{"compound": "Si(100)-(2×1), with one NH2 and one H on each dimer, and every NH2 on the same side of the row", "system": "band of the wag of NH2 bonded to Si (2 modes per cell) at the reacting site before the step N-H* + Hf(NEtMe)4 → N-Hf(NEtMe)3* + HNEtMe, 1.2 nm² cell", "method": "r²SCAN+rVV10", "remark": "not checked against measurements", "integrated IR absorption intensity per cell, polarised along the surface normal [km/mol]": 100}
{"compound": "bare ruthenium (0001) substrate", "system": "band of the in-plane vibration of H bonded to three Ru (the lower in wavenumber of 2 such; one mode per cell) at the reacting site after the step SiHMe3 → SiMe3* + H*, 1.0 nm² cell", "method": "r²SCAN+rVV10", "remark": "not checked against measurements; the product may have lower forms", "integrated IR absorption intensity per cell, polarised along the surface normal [km/mol]": 0.3}
{"compound": "amorphous SiO2 with 4.1 OH/nm²", "system": "band of the Si-O stretch of O bonded to Hf and Si (mixed with the bend of OH bonded to Hf and Si; Si-O stretch of OH bonded to Si; the lower in wavenumber of 2 such; one mode per cell) at the reacting site before the step O-H* + (O)2HfCl2* → (O)3HfCl* + HCl (earlier: HfCl4 binds at O-H and loses Cl as HCl, then the grafted group loses Cl as HCl to another O-H), 1.5 nm² cell", "method": "r²SCAN+rVV10", "remark": "not checked against measurements; one small patch, and a learned potential made the glass", "integrated IR absorption intensity per cell, polarised along the surface normal [km/mol]": 13}
{"compound": "hydroxylated α-Al2O3(0001), with 15.3 bridging OH per nm²", "system": "band of the rock of CH3 bonded to Si (the highest in wavenumber of 3 such; one mode per cell) at the reacting site after the step O-H* + O-SiMe2(NMe2)* → (O)2SiMe2* + HNMe2 (earlier: SiMe2(NMe2)2 binds at O-H and loses NMe2 as HNMe2), 1.4 nm² cell", "method": "DFT (PBEsol)", "remark": "not checked against measurements; the product may have lower forms; rough, from few k-points", "IR intensity per cell summed over both in-plane directions [km/mol]": 10}
{"compound": "bare molybdenum (110) substrate", "system": "band of the N-C stretch of CH3 bonded to N (mixed with the N-C stretch of CH2 bonded to two Mo and N; one mode per cell) at the reacting site after the step NMe2* → MeN=CH2* + H* (earlier: NMe2 is adsorbed alone), 1.1 nm² cell", "method": "r²SCAN+rVV10", "remark": "not checked against measurements; the product may have lower forms", "integrated IR absorption intensity per cell, polarised along the surface normal [km/mol]": 6.7}
{"compound": "β-Si3N4(10-10) surface terminated with 4.5 NH2 and 4.5 NH per nm²", "system": "band of the Si-N stretch of NH2 bonded to Hf and Si (mixed with the wag of NH2 bonded to Si; 2 modes per cell) at the reacting site after the step N-H* + Hf(NMe2)4 → N-Hf(NMe2)3* + HNMe2, 1.3 nm² cell", "method": "rev-vdW-DF2", "remark": "not checked against measurements; the product may have lower forms", "integrated IR absorption intensity per cell, polarised along the surface normal [km/mol]": 44}
{"compound": "amorphous InGaZnO4 with 6.9 OH/nm²", "system": "band of the O-H stretch of weakly hydrogen-bonded OH bonded to two Zn (one mode per cell) at the reacting site after the step O-H* + MoO2Cl2 → O-MoO2Cl* + HCl, 1.2 nm² cell", "method": "DFT (PBEsol)", "remark": "not checked against measurements; one small patch, and a learned potential made the glass; the product may have lower forms; rough, from few k-points", "IR intensity per cell summed over both in-plane directions [km/mol]": 220}
{"compound": "hydroxylated monoclinic HfO2(-111), with 2.3 terminal OH and 2.3 bridging OH per nm²", "system": "band of the symmetric C-H stretch of CH3 bonded to C (one mode per cell) at the reacting site after the step O-H* + AlEt3 → O-AlEt2* + C2H6, 1.3 nm² cell", "method": "DFT (PBEsol)", "remark": "not checked against measurements; the product may have lower forms", "integrated IR absorption intensity per cell, polarised along the surface normal [km/mol]": 0.6}